Calculated properties

RPBE on rescaled rev-vdW-DF2 geometries gives P-substituted ZrSi2(021) (Si-terminated, one Si → P, site depth 5.3 Å) (axes c < a < b) (remark: the same calculation in rev-vdW-DF2 missed its lab check on pure metals) a substitution energy of P for Si (P referenced to gas-phase PH3 minus 3/2 H2, Si to solid Si) of -0.10 eV.
r2SCAN+rVV10 predicts that the etch step H(g) → H (on its neighbour Ge), with the surface's Si-Ge parted (the first reaction of H• near the Si-Ge back bond of (*Ge)2(*GeH)SiH; Ge in place of three of the site's Si neighbours) on (2×1) Si(100) with H on every dimer atom, one each (1.18 nm² cell) (remark: not checked against measurements) has a reaction energy ΔE_r from the isolated reactants to the product of -0.88 eV.
LC-ωPBE-D3(BJ)/SMD//B3LYP-D4 gives the breaking of the Si–N linkage by the OH⁻ ion in water for hydrogen-rich nitride or polysilazane modeled as the SiH2(NH2)-NHSiH3 cluster (3 further explicit waters, etchant at 1 mol/L, associative path) (remark: this method missed its lab check) a relative Gibbs energy of the pre-reactive complex (25 °C, separated reactants as zero) of 36.1 kJ mol⁻¹, a ΔG‡(TS1) vs. separated reactants (Si–O formation + H transfer, 25 °C) of 54.4 kJ mol⁻¹, a ΔG(INT) vs. separated reactants (adduct, 25 °C) of 15.7 kJ mol⁻¹, a G_rel of the second TS (Si–N bond rupture with 2 H transfers, 25 °C, isolated reactants = 0) of 50.7 kJ mol⁻¹ and a ΔG of the product complex vs. separated reactants (25 °C) of -22.0 kJ mol⁻¹.
r²SCAN gives the coherent twin boundary on (111) in AlAs (F-43m) (a rotation twin) a dilatation normal to the fault plane of 0.01 angstrom and an electron potential-energy step across the fault, towards the cation face of 0.024 eV.
ωB97M-V without VV10//ωB97X-D3(BJ) predicts that gaseous SiMe3Et (name: ethyltrimethylsilane) (remark: not checked against measurements) has a mean static electronic polarizability volume α′ of 13.4 Å³.
r2SCAN+rVV10 predicts that La-doped wurtzite AlN with La on 16.7% of cation sites, confined to alternate (0001) planes (stress-free, Al40La8N48 cell) has an average volume per cation of 23.79 Å³, a c/a ratio of 1.612 and an average internal structural parameter u of 0.3805.
r2SCAN+rVV10 gives the ligand transfer F* + NbCl5 → Cl* + NbFCl4, which hands Cl to a top Ga atom (originally bonded to 3 F and 2 O) on fluorinated β-Ga2O3(010), with 11.6 F per nm² (1.37 nm² cell) (remark: this method missed its lab check on barriers; a higher saddle may lie on the way; a lower path may exist; the ligand ends on another atom; the surface is metastable, as it has a lower form) an overall activation energy with desorption included, taken as the largest climb from any state to a later one of 1.44 eV.
ωB97M-V//r2SCAN+rVV10 gives the ClF3/Si0.5Ge0.5(100) adsorption system, clean p(2×2) substrate with buckled dimers (coverage 0.82 per nm², reacted: split into Cl (on Ge) and 3 × F (on Si), 3 Cl-F bonds opened) (remark: the same calculation in r2SCAN+rVV10 missed its lab check; one random arrangement of the alloy) an E_ads for reactive adsorption from the gas phase (negative if exothermic) of -14.47 eV.
harmonic transition-state theory on rev-vdW-DF2 gives the reaction CHNCHC* → CCHNC* + H* on Co/Si-terminated CoSi(100) (remark: this method missed its lab check on barriers) a log10 of the forward rate coefficient in s⁻¹ at 200 °C of 4.5, a log10 of the forward rate coefficient in s⁻¹ at 300 °C of 6.2, a log10 of the forward rate coefficient in s⁻¹ at 400 °C of 7.3 and a 300 °C reverse rate constant per site at unit coverages, log10(k/s⁻¹) of 8.8.
r2SCAN on HSE06 geometries predicts that P at the Hf position (P_Hf) in monoclinic HfO2 (charge 0, spin 1/2, about C1 symmetry) (remark: this charge is never the stable one) has a spin population summed over all Hf atoms of 0.02 electrons, a spin population summed over all O atoms of 0.42 electrons and a spin population summed over all P atoms of 0.56 electrons.
r2SCAN+rVV10 on rev-vdW-DF2 geometries gives an ordered monolayer of the sulfonic acid C18H38O3S (R-SO3H → RSO3* + ½ H2, R = octadecyl) on bare (0001)-oriented cobalt surface (3.17 molecules per nm², 1 per cell) (remark: not checked against measurements) an energy of reaction per attached molecule starting from the unfunctionalised substrate and the gas (negative if downhill) of -2.79 eV and a bare-substrate work function of 5.12 eV.
r²SCAN gives an In atom (bonded to 6 O; 2.62 Å from the defect) at interstitial H (charge +1; as a hydroxyl; nearest metals Ga at 2.4 Å, In at 2.6 Å, Ga at 2.9 Å, In at 3.0 Å and In at 3.2 Å) in indium gallium oxide (amorphous, 1 In per 1 Ga) (remark: such values missed their lab check, which had only other elements; a learned potential made the glass; the sign means little, as η is near 1) a ¹¹⁵In NMR quadrupolar coupling parameter C_Q of 204 MHz and an electric field gradient asymmetry parameter of 0.93.
ωB97M-V//ωB97X-D3(BJ) gives the gas-phase release of a singly charged hydrogen cation from PH3⁺ to form PH2 (remark: not checked against measurements) a reaction energy for dissociation at 0 K of 7.11 eV.
r²SCAN gives an O atom (neighbours Zn at 1.95 Å (which has 4 O), Zn at 1.97 Å (4 O), In at 2.19 Å (6 O), In at 2.30 Å (6 O); 2.44 Å from the defect) at interstitial H (charge 0; as H on metal; nearest metals Zn at 1.7 Å, In at 2.4 Å, Zn at 2.8 Å, In at 2.9 Å and Zn at 3.1 Å) in indium zinc oxide (amorphous, 1 In per 2 Zn) (remark: a learned potential made the glass; the structure isn't a minimum in HSE06; this form is never the stable one in HSE06) a ¹⁷O isotropic hyperfine coupling constant of -35.7 MHz, a smallest-magnitude principal value of the ¹⁷O hyperfine tensor of -7.3 MHz, a ¹⁷O hyperfine coupling A_yy (intermediate-magnitude principal value) of -7.7 MHz and a largest-magnitude principal value of the ¹⁷O hyperfine tensor of -92.0 MHz.
RPBE//rev-vdW-DF2 gives the reaction HCN* → CH* + N* on Si-terminated tetragonal WSi2(112) (remark: not checked against measurements; the surface itself rearranges) an energy of reaction with all species adsorbed separately of -0.98 eV.
HISS predicts that an O vacancy near the interface of amorphous Al2O3 on bixbyite In2O3(001) (1.9 Å into the amorphous Al2O3 from interface 1, total charge +1, reaction: H in the O vacancy → the vacancy + H on a nearby anion) (remark: one path at one site in one model; not checked against measurements) has a barrier for the forward reaction of 2.36 eV, an activation energy of the reverse reaction of 0.38 eV and a reaction energy of 1.99 eV.
RPBE//rev-vdW-DF2 predicts that H_ad on acac/Ir(111) with an acac areal density of 3.1 nm⁻² (1.61 nm² cell, acac: acetylacetonate) (remark: the same calculation in rev-vdW-DF2 missed its lab check on clean surfaces; the layer rearranges into a lower form than its reference; the search may have missed a lower arrangement of the layer) has a formation energy relative to H2(g) of -0.11 eV.
HSE06 on r2SCAN geometries gives an O atom (of a hydroxyl; neighbours Ga at 1.96 Å (which has 5 O), Zn at 2.12 Å (4 O), In at 2.40 Å (5 O); H at 0.996 Å; 1.0 Å from the defect) at interstitial H (charge +1; as a hydroxyl; nearest metals Ga at 2.5 Å, Zn at 2.6 Å, Zn at 2.7 Å, In at 2.7 Å and Zn at 3.1 Å) in a-InGaZnO4 (remark: such values missed their lab check; a learned potential made the glass; the sign means little, as η is near 1) a ¹⁷O quadrupole coupling constant (C_Q) of 4.79 MHz and an electric field gradient asymmetry parameter of 0.91.
PBEsol on rescaled r2SCAN geometries gives O at a vacancy trap site in Cu (Fm-3m, #225) (vacancies in equilibrium, under 1 bar of O2, if no compound forms) (remark: not checked against measurements) a base-10 logarithm of the solid solubility of oxygen at 100 °C in atoms per matrix atom of -10.2, a base-10 logarithm of the solid solubility of oxygen at 400 °C in atoms per matrix atom of -7.1 and a base-10 logarithm of the solid solubility of oxygen at 800 °C in atoms per matrix atom of -5.6.
B2GP-PLYP-D3(BJ)//ωB97X-D3(BJ) gives the breakup of a free Fe(O2CH) molecule into atomic iron and O2CH⁻ on electron capture (remark: not checked against measurements; a ground state's spin is unsure) a reaction threshold energy from thermochemistry at 0 K of 0.21 eV.
ωB97X-D3(BJ) gives the activated complex through which IrCl3 and Zn(C2H5)2 exchange ligands in the gas phase to form Ir(C2H5)Cl2 and Zn(C2H5)Cl (triplet path) a distance between the Ir and Cl atoms of the bond being broken of 2.29 angstrom, a MBO of the breaking Ir–Cl bond of 0.83, a distance between the Zn and C atoms of the bond being broken of 2.14 angstrom, a MBO of the breaking Zn–C bond of 0.47, an interatomic distance R(Ir-C) of the incipient bond of 2.11 angstrom and a Mayer bond order (MBO) of the Ir–C bond being formed of 0.68.
rev-vdW-DF2//r2SCAN+rVV10 gives the removal of one surface atom as NH3(g) on initially clean AlN(10-10) with 4.3 adsorbed HF molecules per nm² (0.93 nm² cell) (remark: not checked against measurements; an upper bound) a minimum removal energy over the sites sampled, any ligands coming from the surface of 6.20 eV.
r²SCAN predicts that W substituting for Ru at the Σ3 (112)[1-10] symmetric tilt grain boundary in CsCl-type RuAl (2.29 solute atoms per nm²) has a shortest tungsten-ruthenium distance of 2.39 angstrom, a shortest tungsten-aluminum distance of 2.64 angstrom, a Bader partial charge on the W solute of -0.18 e and an extra boundary-normal displacement of the grains compared with the clean boundary (positive = expansion) of 0.04 angstrom.
ωB97M-V with measured sublimation enthalpies gives MoOCl4 + 4/3 NH3 → Mo + 2/3 N2 + 1/2 O2 + 4 HCl (Mo solid, all other species in the gas phase) (remark: this method missed its lab check) a ΔH(298 K) of reaction of 1.98 eV.
r2SCAN+rVV10 predicts that the reaction Si-H + NH3 → Si-NH2 + H2 of one molecule with one Si-H bond in hydrogenated amorphous silicon carbonitride (SiCN:H) with 39% H (modelled as Si36N22C28H54) (at one 1.49 Å bond picked as typical, with the attacked Si bonded to 1 H and 3 C, and the leaving H to 1 Si) (remark: not checked against measurements; the glass is a bond-switching model) has a pre-reaction complex (PRC) formation energy from the free gas molecule and the empty glass host of -0.10 eV.
ωB97M-V//ωB97X-D3(BJ) gives gaseous ZrH2F (name: fluorodihydridozirconium) a cation relaxation energy (E_relaxed − E_neutral geometry) of -0.35 eV.
HSE predicts that N_S in freestanding 1L WS2 (2H phase, biaxial strain ε = +2%) (remark: such values missed their lab check) has a (+1/0) donor level above the valence band of -0.08 eV, a (+1/0) donor level below the conduction band of 1.96 eV, an ε(+1/0) vs. vacuum of -6.11 eV, a (0/−1) acceptor level above the valence band of 0.94 eV, a (0/−1) acceptor level below the conduction band of 0.93 eV and an ε(0/-1) vs. vacuum of -5.08 eV.
RPBE//rev-vdW-DF2 predicts that the reaction Ti(C6H6)2(g) + 2 Al(CH3)2Cl(g) + 39/2 H2(g) → TiAl(s) + Al(CH3)Cl2(g) + 15 CH4(g) (remark: this method missed its lab check, putting depositions too far uphill) has an E_elec(products) − E_elec(reactants) of -17.17 eV, a reaction free energy at 200 °C with each gas at 1 bar of -10.82 eV, a reaction free energy at 300 °C with each gas at 1 bar of -10.12 eV and a reaction free energy at 400 °C with each gas at 1 bar of -9.36 eV.
r2SCAN + a Boltzmann size-effect model gives B3V2 (Cmcm, #63) ((111) top surface, current along [10-1], single crystal with fully diffuse surfaces) (remark: not checked against measurements; its bulk resistivity comes from a calculation that missed its lab check) a ρ(295 K) of a square wire, w = h = 5 nm of 25.6 μΩ cm, a ρ(295 K) of a square wire, w = h = 10 nm of 18.6 μΩ cm and a ρ(295 K) of a square wire, w = h = 20 nm of 15.0 μΩ cm.
rev-vdW-DF2 gives β-brass (CuZn) (Pm-3m, #221) (remark: not checked against measurements; has imaginary modes) a harmonic ΔG of formation at 200 °C of -0.091 eV atom⁻¹, a harmonic ΔG of formation at 300 °C of -0.092 eV atom⁻¹ and a harmonic ΔG of formation at 400 °C of -0.092 eV atom⁻¹.
scalar-relativistic r2SCAN gives the Kr–Hg pair (neutral atoms, isolated) (lowest electronic state found) a highest occupied orbital eigenvalue ε_H at 0.35 Å of -4.03 eV, a highest occupied orbital eigenvalue ε_H at 0.4 Å of -3.25 eV, a highest occupied orbital eigenvalue ε_H at 0.45 Å of -2.75 eV, a highest occupied orbital eigenvalue ε_H at 0.5 Å of -2.50 eV, a highest occupied orbital eigenvalue ε_H at 0.6 Å of -2.67 eV and a highest occupied orbital eigenvalue ε_H at 0.7 Å of -2.13 eV.
ωB97M-V//ωB97X-D3(BJ) gives the gas-phase dissociative ionization e⁻ + CoCl2(tmeda) → CoCl2 + tmeda⁺ + 2 e⁻ (tmeda: tetramethylethylenediamine) (remark: not checked against measurements) a reaction threshold energy from thermochemistry at 0 K of 9.46 eV.